| crystal | space group | system | functional | remark | defect formation energy [eV] |
|---|---|---|---|---|---|
| intermetallic BaMgIn3 | I4mm, No. 107 | neutral vacancy on the In sublattice (V_In) (5-fold site), pure-element reservoirs, 25-atom supercell | r²SCAN | - | 1.59 |
| yttrium palladium phosphide YPd4P2 | P42/mnm, No. 136 | neutral Pd-on-P antisite (Pd_P), pure-element reservoirs, 28-atom supercell | r²SCAN | - | 1.69 |
| hafnium titanium platinum selenide HfTiPt2Se8 | P2/m, No. 10 | neutral vacancy on the Pt sublattice (V_Pt) (site 1 of 2), pure-element reservoirs, 24-atom supercell | MACE-MPA-0 (machine-learned potential) | doubtful: it includes the strain energy of another functional's geometry | 3.25 |
| Nb4TaSe2S2 | C2/m, No. 12 | neutral S self-interstitial (S_i), pure-element reservoirs, 27-atom supercell | r2SCAN+SOC | doubtful: it includes the strain energy of another functional's geometry | 2.99 |
| Ta2Ti2GeSi | P4mm, No. 99 | neutral interstitial Kr atom (Kr_i), pure-element reservoirs, 24-atom supercell | PBEsol | - | 11.77 |
| strontium gold arsenide SrAuAs | P-6m2, No. 187 | neutral As-on-Au antisite (As_Au), pure-element reservoirs, 24-atom supercell | PBEsol | - | 0.94 |
| Hf6PdIn2 | P-62m | neutral In vacancy, 27-atom cell, from the pure elements | r²SCAN | - | 2.79 |
| indium gallium aluminum phosphide InGaAlP3 | P21, No. 4 | neutral vacancy on the Ga sublattice (V_Ga), pure-element reservoirs, 24-atom supercell | r²SCAN | - | 4.78 |
| intermetallic Sr2Rh4Sn3Bi | P-4m2, No. 115 | neutral Sn-on-Rh antisite (Sn_Rh) (site 2 of 3), pure-element reservoirs, 30-atom supercell | optB88-vdW | doubtful: it includes the strain energy of another functional's geometry | 1.49 |
| Zr2Pt3NiSi4 | P-4m2 | neutral Ni vacancy, 40-atom cell, from the pure elements | WC | doubtful: it includes the strain energy of another functional's geometry | 1.71 |
| lithium calcium antimonide LiCaSb | Pnma, No. 62 | neutral Ca self-interstitial (Ca_i), pure-element reservoirs, 24-atom supercell | BEEF-vdW | doubtful: it includes the strain energy of another functional's geometry | 3.18 |
| AlGa3P2Sb2 | P3m1, No. 156 | neutral P-on-Al antisite (P_Al), pure-element reservoirs, 32-atom supercell | HSE06 | doubtful: it includes the strain energy of another functional's geometry | 2.30 |
| In2TeSe | R-3m, No. 166 | neutral vacancy on the Te sublattice (V_Te), pure-element reservoirs, 28-atom supercell | r²SCAN | - | 1.22 |
| pyrite-type PdN2 | - | neutral vacancy on the Pd sublattice (V_Pd), Pd-rich environment, 48 atoms per supercell | BLYP | doubtful: it includes the strain energy of another functional's geometry | -0.06 |
| tungsten aluminum carbide WAlC2 | P3m1, No. 156 | neutral Al-on-C antisite (Al_C) (next to 1 Al and 3 W), pure-element reservoirs, 36-atom supercell | r²SCAN | - | 2.99 |
| TlRuTeO6 | P312, No. 149 | neutral O self-interstitial (O_i), pure-element reservoirs, 27-atom supercell | r²SCAN | doubtful: it includes the strain energy of another functional's geometry | 1.73 |
| potassium nickel rhodium chloride KNiRhCl6 | P312, No. 149 | neutral Ni-on-Cl antisite (Ni_Cl), pure-element reservoirs, 27-atom supercell | PBEsol | - | 3.83 |
| Mn2La2CGe2 | C2/m, No. 12 | neutral vacancy on the Ge sublattice (V_Ge), pure-element reservoirs, 28-atom supercell | r²SCAN | doubtful: the cells may be in different spin or electronic states, so their differences needn't come from the stated change | -0.44 |
| CsPO3 | Pnma, No. 62 | neutral vacancy on the O sublattice (V_O) (2-fold site), pure-element reservoirs, 40-atom supercell | HSE06 | doubtful: it includes the strain energy of another functional's geometry | 4.11 |
| InTa4C2As | P-6m2, No. 187 | neutral In-on-As antisite (In_As), pure-element reservoirs, 32-atom supercell | r2SCAN+SOC | - | 2.08 |
| Pb6Sn2Se7Te | Pm | neutral Sn interstitial, 32-atom cell, from the pure elements | PBEsol | - | 2.12 |
| SrAuBi | P63/mmc | neutral Sr vacancy, 24-atom cell, from the pure elements | PBEsol+D3 | doubtful: it includes the strain energy of another functional's geometry | 3.90 |
| intermetallic MgYAgCu | F-43m, No. 216 | neutral vacancy on the Ag sublattice (V_Ag), pure-element reservoirs, 32-atom supercell | r²SCAN | - | 0.65 |
| palladium nickel silicide Pd3NiSi4 | Pm, No. 6 | neutral vacancy on the Pd sublattice (V_Pd) (site 2 of 3), pure-element reservoirs, 32-atom supercell | AM05 | doubtful: it includes the strain energy of another functional's geometry | 2.62 |
| La2FeSnO6 | R-3 | neutral Fe-on-La antisite, 40-atom cell, from the pure elements | r²SCAN | not the ground state; doubtful: the run may have ended in a false, metastable or unconverged electronic or spin state | 6.26 |
| lanthanum ruthenium rhodium arsenide LaRuRhAs2 | I-4m2, No. 119 | neutral vacancy on the Rh sublattice (V_Rh), pure-element reservoirs, 25-atom supercell | r2SCAN-L | doubtful: it includes the strain energy of another functional's geometry | 0.64 |
| TaVW4Mo2 | P-4m2 | neutral W-on-Mo antisite, 32-atom cell, from the pure elements | r2SCAN+D3(BJ)-ATM | - | 0.06 |
| TiCs2Br5I | I4mm, No. 107 | neutral vacancy on the Cs sublattice (V_Cs), pure-element reservoirs, 36-atom supercell | PBEsol | - | 4.41 |
| intermetallic Ca2AgIn | Fm-3m, No. 225 | neutral In-on-Ag antisite (In_Ag), pure-element reservoirs, 32-atom supercell | LDA | doubtful: it includes the strain energy of another functional's geometry | -0.77 |
| lutetium aluminum oxide LuAlO3 | Imma, No. 74 | neutral vacancy on the Lu sublattice (V_Lu), pure-element reservoirs, 40-atom supercell | MACE-MPA-0 (machine-learned potential) | - | 11.46 |
| palladium fluoride PdF5 | C2/c, No. 15 | neutral vacancy on the F sublattice (V_F) (site 2 of 3), Pd-rich environment, 36 atoms per supercell | r2SCAN+rVV10 | - | -0.02 |
| Lu5Rh3 | P63/mcm | neutral Rh-on-Lu antisite (8-fold site), 32-atom cell, Rh-rich | PBEsol | - | -1.16 |